| Crystal | Space group | System | measured | Functional | Result |
|---|---|---|---|---|---|
| hexagonal Lu₃Mg₂Ge₃ | P6₃/mcm | - | - | DFT (r2SCAN) | calculated density 7.64 g/cc; cohesive energy of the solid 4.16 eV atom⁻¹; density of states at the Fermi energy 0.149 per eV per atom |
| rhombohedral K₃B₆O₁₀Br | R3m | - | - | hybrid DFT (HSE06) | theoretical smallest valence-to-conduction band separation at the same k-point 6.65 eV |
| triclinic Tc₄O₁₁F₆ | P1̄ | - | - | DFT (r2SCAN) | theoretical smallest valence-to-conduction band separation at the same k-point 2.16 eV |
| rhombohedral BaNiF₆ | R3̄ | - | - | DFT (r2SCAN) | calculated density 4.87 g/cc; energy above the lowest-energy combination of other phases -145 meV/atom; cohesive energy of the solid 4.27 eV atom⁻¹ |
| arsenopyrite-type FeAsTe | - | - | - | DFT (r2SCAN) | ΔH_f 0.0 eV atom⁻¹ |
| tetragonal Tc₄CoAl₂Ge | P4/mmm | - | - | DFT (r2SCAN) | calculated density 9.00 g/cc; cohesive energy of the solid 5.45 eV atom⁻¹; density of states at the Fermi energy 0.257 per eV per atom |
| tetragonal CsGa₂AsS₂ | P4̄m2 | - | - | DFT (r2SCAN) | calculated density 4.50 g/cc; energy above the lowest-energy combination of other phases 84 meV/atom; cohesive energy of the solid 3.42 eV atom⁻¹ |
| CuSi2P2 | P1 | - | - | DFT (r2SCAN) | ΔH_f -0.1 eV atom⁻¹ |
| Sr6GaGe | Amm2 | - | - | PBEsol with the coupling to phonons | γ 22.68 mJ/(mol K²) |
| triclinic LiCl₃·2H₂O | P1 | - | - | r2SCAN+rVV10 | ΔH_f -1.1 eV atom⁻¹ |
| Cs2Ba2NH3 | R-3m | - | - | r2SCAN+rVV10 | pressure dependence of the mean index of refraction d⟨n⟩/dP 36.35 10⁻³ per GPa; stress-optical constant C_max 67.89 per TPa; largest longitudinal-mode acousto-optic figure of merit 49.8 10⁻¹⁵ s³/kg; largest Brillouin scattering figure of merit n⁷p²/ρv 1376.6 10⁻⁹ m² s/kg |
| Heusler Cu2ZrAl | Fm-3m | wavelength: 633, thickness: 10 | - | DFT (PBE) | minimum plasma energy over polarizations 5.24 eV; energy E_pl of the lowest-lying plasmon 14.89 eV; photon energy at which transitions between bands give an ε2 of 1 0.46 eV; R at 633 nm 48 %; −Re(ε)/Im(ε) at a wavelength of 633 nm 0.00; color coordinate L* 71 |
| orthorhombic SrMgH₄ | Cmc2₁ | - | - | DFT (r2SCAN) | optical permittivity ε_opt 3.80; frequency of the lowest Γ-point optical mode 83 1/cm; frequency of the highest optical mode at the Γ point (LO–TO splitting included) 1448 1/cm; average frequency ω_avg of the polar lattice vibrations 156 1/cm |
| triclinic Hg₇Sb₂OF₁₄ | P1 | - | - | DFT (r2SCAN) | calculated density 6.78 g/cc; energy above the lowest-energy combination of other phases 13 meV/atom; cohesive energy of the solid 2.76 eV atom⁻¹ |
| Cs2GeCl6 | Fm-3m | - | density 3.45 g/cm³ ((NH4)2PtCl6 type, single crystal) | rev-vdW-DF2 | calculated density 3.45 g/cc; energy above the lowest-energy combination of other phases -72 meV/atom |
| monoclinic RuSbAs | P2₁/c | - | RuSbAs (loellingite, Pnnm): density 8.45 g/cm³ (298 K) | DFT (r2SCAN) | calculated density 8.62 g/cc; energy above the lowest-energy combination of other phases 20 meV/atom; cohesive energy of the solid 4.25 eV atom⁻¹ |